DFT results

Crystal; Space group; Functional; Remark; ω_TO(Γ) [cm-1]
rhombohedral Bi2Te3; R-3m; r2SCAN+rVV10; the highest polar mode's; 136
orthorhombic GdFeO3; -; r2SCAN+rVV10; the highest polar mode's; 542